First-principles data

Calculations on hexagonal Mo3 Re1 S8 (space group P-6m2) (biaxial ε$_{∥}$ = -3.6%, (0001) plane) with GFN1-xTB (tight binding) (remark: doubtful: it relaxed to a cell whose proportions differ from the given one's by over 8%) yield a DOS within ~0.4 eV of E$_{F}$ of 0.248 states/eV per atom, an energy relative to the unstrained structure of 29.24 meV/atom and a mean in-plane stress (negative in compression) of -7.555 GPa. Calculations on cubic Pd1 Sn1 Y1 (space group F-43m) with MACE-MPA-0 (machine-learned potential) yield a minimum optical phonon frequency ω$_{min}$ at the Γ point (imaginary modes negative) of 98.05 1/cm. Calculations on cubic HfO2 (space group Fm-3m) (at 6 GPa) with HSE06@PBE yield a calculated bandgap of 5.6 eV. Measurements on HfO2 (phase not stated) at ambient pressure find a band gap of 5.93 eV. Calculations on ScGaZnO4 (space group R3m) with DFT-r2SCAN yield a calculated lowest direct band-gap energy E$_{dir}$ of 2.909 eV.